Calculated properties

1. Eu2RhPd (Fm-3m): r2SCAN calculated bandgap 0.00 eV